PET-MAD-S 1.6 (machine-learned potential) gives ZrSi3C2Ge2 (Pmm2) a wavenumber of the lowest-lying optical phonon at the Brillouin zone centre (negative if imaginary) of 53.13 1/cm.

PBE+D3(BJ) gives hexagonal GaS ((0001) plane strained biaxially by +4.5%) a wavenumber of the lowest-lying optical phonon at the Brillouin zone centre (negative if imaginary) of 26.58 1/cm.

PBE predicts that BaAlSiH (P3m1) has a wavenumber of the lowest-lying optical phonon at the Brillouin zone centre (negative if imaginary) of 136.5 1/cm.

MEAM (force field) predicts that TiN ((001) plane strained biaxially by +0.75%) has a wavenumber of the lowest-lying optical phonon at the Brillouin zone centre (negative if imaginary) of 453.1 1/cm.

PBEsol gives hcp Cu (P63/mmc) (-1.2% biaxial strain in the (11-20) plane) a wavenumber of the lowest-lying optical phonon at the Brillouin zone centre (negative if imaginary) of 112.8 1/cm.

PET-OMat-S (machine-learned potential) predicts that Hf2Zr2C3N (R-3m) has a wavenumber of the lowest-lying optical phonon at the Brillouin zone centre (negative if imaginary) of 103.1 1/cm.

PBEsol gives HgZn2SeTe2 (P3m1) (+1.5% biaxial strain in the (10-10) plane) a wavenumber of the lowest-lying optical phonon at the Brillouin zone centre (negative if imaginary) of 27.64 1/cm.

EAM (force field) gives Fe3CoPd3Ni5 (Pmm2) a wavenumber of the lowest-lying optical phonon at the Brillouin zone centre (negative if imaginary) of 83.77 1/cm.

MACE-MPA-0 (machine-learned potential) gives KScRu2O6 (P4/mmm) a wavenumber of the lowest-lying optical phonon at the Brillouin zone centre (negative if imaginary) of -227.0 1/cm.

PBEsol predicts that Si2N2O (Cmc21) (-2.4% biaxial strain in the (010) plane) has a wavenumber of the lowest-lying optical phonon at the Brillouin zone centre (negative if imaginary) of 191.5 1/cm.

PET-OMat-S+D3(BJ) (machine-learned potential) gives Sr2CP2Cl2 (C2/m) ((001) plane strained biaxially by -2%) a wavenumber of the lowest-lying optical phonon at the Brillouin zone centre (negative if imaginary) of 47.02 1/cm.

PET-OMAD-S (machine-learned potential) gives Li4PdCdIn2 (R3m) a wavenumber of the lowest-lying optical phonon at the Brillouin zone centre (negative if imaginary) of 52.64 1/cm.

LDA gives SrAgAs (P63/mmc) (uniaxial [1-100] strain of -1.2%) a wavenumber of the lowest-lying optical phonon at the Brillouin zone centre (negative if imaginary) of 46.94 1/cm.

SevenNet-l3i5 (machine-learned potential) gives Ba2AgSb (Fm-3m) ((001) plane strained biaxially by +1.5%) a wavenumber of the lowest-lying optical phonon at the Brillouin zone centre (negative if imaginary) of 52.83 1/cm.

PBEsol gives BaSrTiO4 (I4mm) a wavenumber of the lowest-lying optical phonon at the Brillouin zone centre (negative if imaginary) of 72.81 1/cm, a mean high-frequency relative permittivity of 5.174, a long-wavelength refractive index n∞ averaged over polarisation directions of 2.275 and a birefringence (ne − no) of -0.069.

MACE-MPA-0 (machine-learned potential) predicts that Ba2ZrSnO6 (Fm-3m) (under 6 GPa pressure) has a wavenumber of the lowest-lying optical phonon at the Brillouin zone centre (negative if imaginary) of 20.94 1/cm.

r2SCAN gives TiGeO4 (F-43m) a wavenumber of the lowest-lying optical phonon at the Brillouin zone centre (negative if imaginary) of -49.21 1/cm.

PBE predicts that ordered Hf0.5Zr0.5O2 (P-4m2) ((001) plane strained biaxially by +1.6%) (remark: doubtful) has a wavenumber of the lowest-lying optical phonon at the Brillouin zone centre (negative if imaginary) of -52.56 1/cm.

PBE predicts that BeCd2HgSe4 (Pm) has a wavenumber of the lowest-lying optical phonon at the Brillouin zone centre (negative if imaginary) of 26.40 1/cm.

vdW-DF predicts that HfSSe (P3m1) ((0001) biaxial strain, ε∥ = +1.5%, ε⊥ = 0) has a wavenumber of the lowest-lying optical phonon at the Brillouin zone centre (negative if imaginary) of 89.19 1/cm.

MACE-MPA-0+D3(BJ) (machine-learned potential) gives CSiO4 (Imm2) a wavenumber of the lowest-lying optical phonon at the Brillouin zone centre (negative if imaginary) of -176.0 1/cm.

PET-OMat-S+D3(BJ) (machine-learned potential) predicts that K4PbCSe (R3m) has a wavenumber of the lowest-lying optical phonon at the Brillouin zone centre (negative if imaginary) of 19.33 1/cm.

PET-MAD-S 1.6 (machine-learned potential) predicts that Ge2SiC (Pmm2) (uniaxial [010] strain of +2%) (remark: doubtful: it relaxed to a cell whose proportions differ from the given one's by over 8%) has a wavenumber of the lowest-lying optical phonon at the Brillouin zone centre (negative if imaginary) of 144.8 1/cm.

PBE gives ZrTa2 (Fmmm) a wavenumber of the lowest-lying optical phonon at the Brillouin zone centre (negative if imaginary) of 58.55 1/cm.